transition-state theory on r2SCAN+rVV10 gives the reaction HfCp2Me2 → C12H15Hf* + H* (by C-H scission; HfCp2Me2 = bis(cyclopentadienyl)dimethylhafnium) at a full inhibitor layer of trimethoxy(propyl)silane (bound by Si(nPr)(OMe)3 → SiC6H15O3* + ½ H2; 1.9 per nm²), less one molecule per cell, on bare Ru(0001) surface (1.57 nm² supercell, gas pressure 10 Pa) (remark: not checked against measurements; assumes that the H is carried off; with estimated vibrations) a common logarithm of the net per-site reaction rate in s⁻¹ at 150 °C, competition from other reactions ignored of 4.1, a common logarithm of the net per-site reaction rate in s⁻¹ at 250 °C, competition from other reactions ignored of 4.1 and a common logarithm of the net per-site reaction rate in s⁻¹ at 350 °C, competition from other reactions ignored of 4.1.
transition-state theory on rev-vdW-DF2//r2SCAN+rVV10 predicts that the reaction RuO4 → RuO3* + O* at a full inhibitor layer of octylphosphonic acid (bound by OctPO3H2 → PC8H18O3* + ½ H2; 5.4 per nm²) on bare Cu(111) surface (1.48 nm² supercell, gas pressure 10 Pa) (remark: not checked against measurements; a higher saddle may lie on the way; the inhibitors move aside, over an unknown barrier; the product can fall back, so it assumes a further step that takes 1 s; with estimated vibrations) has a common logarithm of the net per-site reaction rate in s⁻¹ at 150 °C, competition from other reactions ignored of -26.7, a common logarithm of the net per-site reaction rate in s⁻¹ at 250 °C, competition from other reactions ignored of -23.9 and a common logarithm of the net per-site reaction rate in s⁻¹ at 350 °C, competition from other reactions ignored of -22.0.
transition-state theory on optB88-vdW//r2SCAN+rVV10 predicts that MoCl5 adsorbed on a full inhibitor layer of (dimethylamino)dimethyl(octyl)silane (bound by SiMe2(nOct)(NMe2) → SiC12H28N* + ½ H2; 2.6 per nm²), less one molecule per cell, on bare Mo(110) surface (1.54 nm² surface unit cell) (remark: not checked against measurements; the inhibitors move aside, over an unknown barrier; with estimated vibrations) has an Arrhenius activation energy for molecular desorption (400 °C) of 6.24 eV, a decadic logarithm of the molecular desorption rate constant in s⁻¹ at 250 °C of -42.1, a decadic logarithm of the molecular desorption rate constant in s⁻¹ at 400 °C of -28.7 and a decadic logarithm of the molecular desorption rate constant in s⁻¹ at 550 °C of -20.2.
r2SCAN+rVV10 gives the reaction Si2H6 → SiH3* + SiH3* on amorphous HfO<sub>2</sub> with 6.7×10¹⁴ OH/cm² (1.19 nm² surface unit cell) (remark: this method missed its lab check on barriers; one patch of a glass that a learned potential made; other bonds change too) an activation energy E<sub>a</sub> referenced to the adsorbed state of 0.74 eV and a transition-state energy relative to the separated reactants of 0.13 eV.
transition-state theory on rev-vdW-DF2//r2SCAN+rVV10 predicts that the reaction [C4H10O2Si]H* + Ru(EtCp)2 → [C4H10O2Si]Ru(EtCp)* + EtCpH (Ru(EtCp)2 = bis(ethylcyclopentadienyl)ruthenium) at a full inhibitor layer of butyltrihydroxysilane (bound by Si(nBu)(OH)3 + H* → SiC4H11O2* + H2O; 2.8 per nm²), less one molecule per cell, on amorphous SiO<sub>2</sub> with 4.1×10¹⁴ OH/cm² (1.45 nm² supercell, gas pressure 10 Pa) (remark: not checked against measurements; one patch of a glass that a learned potential made; the separated products may be too high; the slab has a lower form; with estimated vibrations) has a lg(k<sub>des</sub>/s⁻¹) for gaseous product desorption, T = 250 °C of 5.3.
transition-state theory on r2SCAN+rVV10 gives H2O adsorbed on a full inhibitor layer of diethyl sulfide (bound by Et2S → C2H5S* + C2H5*; 2.7 per nm²) on bare W(110) surface (1.48 nm² supercell, gas pressure 10 Pa) (remark: this method missed its lab check on layers' densities and losses; the reference surface relaxed to a lower form) a log10(θ) at adsorption-desorption equilibrium for the intact molecule, 250 °C, reactions ignored of -7.6.
optB88-vdW//r2SCAN+rVV10 gives MoCl5 adsorbed on a full inhibitor layer of 1,2-ethanedithiol (bound by ethanedithiol → C2H5S2* + ½ H2; 3.4 per nm²) on clean TiN(100) (1.78 nm² surface unit cell) (remark: not checked against measurements; it binds more strongly between the inhibitors; its electronic state is in doubt; the adsorbed precursor is ionized, so this holds only at about one per cell; the reference layer relaxed to a lower form) an adsorption energy of the intact molecule, negative when bound of -1.74 eV.
optB88-vdW//r2SCAN+rVV10 predicts that the reaction GaCl3 → GaCl2* + Cl* at a full inhibitor layer of aniline (bound by aniline + OH* → C6H6N* + H2O; 4.5 per nm²), less one molecule per cell, on amorphous Al<sub>2</sub>O<sub>3</sub> with 7.2×10¹⁴ OH/cm² (1.11 nm² surface unit cell) (remark: not checked against measurements; one patch of a glass that a learned potential made; the slab has a lower form) has a ΔE, separated reactants → adsorbed products of -1.48 eV.
transition-state theory on rev-vdW-DF2//r2SCAN+rVV10 gives the reaction Ru(tmm)(CO)3 → Ru(tmm)(CO)2* + CO (Ru(tmm)(CO)3 = tricarbonyl(trimethylenemethane)ruthenium) at a full inhibitor layer of aniline (bound by aniline + OH* → C6H6N* + H2O; 2.7 per nm²) on a-MoO<sub>3</sub> with 4.1 OH/nm² (Mo native oxide model) (1.46 nm² supercell, gas pressure 10 Pa) (remark: not checked against measurements; from a constrained structure, not a true saddle; one patch of a glass that a learned potential made; with estimated vibrations) an Arrhenius activation energy E<sub>a</sub> with the adsorbed state as initial state, T = 250 °C of 1.75 eV, a log10 of the rate constant from the adsorbed state in s⁻¹ at 250 °C of -2.8, a log10(k<sub>rev</sub>/s⁻¹) at 250 °C of 8.0 and a log10 of the reactive sticking probability at 250 °C of -14.8.
optB88-vdW//r2SCAN+rVV10 gives the reaction Cl* + Hf(NEtMe)4 → NEtMe* + HfCl(NEtMe)3 (Hf(NEtMe)4 = tetrakis(ethylmethylamido)hafnium) on Cl-passivated Si(100)-2×1 with each dimer atom bonded to one Cl (1.18 nm² surface unit cell) (remark: r2SCAN+rVV10 missed its lab check on barriers; a lower path may exist; an electron probably moves on adsorption; crowded by its periodic images) an activation energy E<sub>a</sub> referenced to the adsorbed state of 1.30 eV.
transition-state theory on rev-vdW-DF2//r2SCAN+rVV10 predicts that the reaction [C4H9O3P]H* + Ru(EtCp)2 → [C4H9O3P]Ru(EtCp)* + EtCpH (Ru(EtCp)2 = bis(ethylcyclopentadienyl)ruthenium) at a full inhibitor layer of butylphosphonic acid (bound by BuPO3H2 → PC4H10O3* + H*; 2.8 per nm²) on Co native oxide surface model: wurtzite CoO(0001), 5.7 OH/nm², all bridging (1.40 nm² supercell, gas pressure 10 Pa) (remark: not checked against measurements; an unconfirmed saddle; this method nearly closes the oxide's gap; with estimated vibrations) has an Arrhenius activation energy E<sub>a</sub> with the adsorbed state as initial state, T = 250 °C of 1.73 eV, a log10 of the rate constant from the adsorbed state in s⁻¹ at 250 °C of -3.3, a log10(k<sub>rev</sub>/s⁻¹) at 250 °C of 6.7 and a log10 of the gross forward rate per site in s⁻¹ at 250 °C, not corrected for the reverse reaction of -10.1.
r2SCAN+rVV10 gives the reaction Hf(NEtMe)4 → Hf(NEtMe)3* + NEtMe* (opening one of the surface's Si-N bonds; Hf(NEtMe)4 = tetrakis(ethylmethylamido)hafnium) on F/NH-terminated amorphous Si<sub>3</sub>N<sub>4</sub> (4.3 F nm⁻², 4.3 NH nm⁻²) (1.16 nm² surface unit cell) (remark: not checked against measurements; its edge-sharing tetrahedra may be unusually reactive; one patch of a glass that a learned potential made; the slab has a lower form) a ΔE, separated reactants → adsorbed products of -1.47 eV.
transition-state theory on r2SCAN+rVV10 predicts that the reaction Ru(tmm)(CO)3 → C7H5O3Ru* + H* (by C-H scission; Ru(tmm)(CO)3 = tricarbonyl(trimethylenemethane)ruthenium) at a full inhibitor layer of 3-hexyne (bound by hexyne → C6H9* + ½ H2; 3.0 per nm²) on bare Pt(111) surface (1.67 nm² supercell, gas pressure 10 Pa) (remark: not checked against measurements; an unconfirmed saddle; assumes that the H is carried off; with estimated vibrations) has a common logarithm of the net per-site reaction rate in s⁻¹ at 150 °C, competition from other reactions ignored of -27.4, a common logarithm of the net per-site reaction rate in s⁻¹ at 250 °C, competition from other reactions ignored of -22.6 and a common logarithm of the net per-site reaction rate in s⁻¹ at 350 °C, competition from other reactions ignored of -19.2.
transition-state theory on optB88-vdW//r2SCAN+rVV10 predicts that the reaction O-H* + HfCp(NMe2)3 → O-Hf(C5H5)(NMe2)2* + HNMe2 (HfCp(NMe2)3 = (cyclopentadienyl)tris(dimethylamido)hafnium) on amorphous InGaZnO<sub>4</sub> with 6.9×10¹⁴ OH/cm² (1.16 nm² supercell, gas pressure 10 Pa) (remark: r2SCAN+rVV10 missed its lab check on sticking probabilities; a lower path may exist; one patch of a glass that a learned potential made; the slab has a lower form; with estimated vibrations) has a common logarithm of the net per-site reaction rate in s⁻¹ at 150 °C, competition from other reactions ignored of 1.4, a common logarithm of the net per-site reaction rate in s⁻¹ at 250 °C, competition from other reactions ignored of 3.5, a common logarithm of the net per-site reaction rate in s⁻¹ at 350 °C, competition from other reactions ignored of 4.0 and a common logarithm of the net per-site reaction rate in s⁻¹ at 450 °C, competition from other reactions ignored of 3.9.